Computed values

When monoclinic LiNbS3 in C2/m (at p = 16 GPa) is calculated with PET-OMAD-S (machine-learned potential), the ΔH relative to R-3c is -217.3 meV/atom.
We ran WC on tetragonal yttrium orthoaluminate (YAlO3) in I4/mcm (at p = 2 GPa) and found that its ΔH relative to R-3c is 19.12 meV/atom.